Ba8HfTi7O24 (I4/mmm) by r2SCAN -> magnetic moment 0.00 Bohr magnetons per atom